Calculated properties

Q: What does r2SCAN give for a (001)-oriented surface of Cu5Au4Al [No. 2]?
A: The E_surf is 1.2 J/m2.